First-principles data

| Crystal | Space group | System | Method | Remark | Result |
|---|---|---|---|---|---|
| In9GaSn2 | P4/mmm | - | r²SCAN-L | - | density of states N(E) averaged over approximately EF ± 0.4 eV 0.496 states/eV per atom |
| MnAu2Al | P4/mmm | neutral Au vacancy, 32-atom cell, from the pure elements | MACE-MPA-0 (machine-learned potential) | not the ground state | defect formation enthalpy ΔHf 0.81 eV |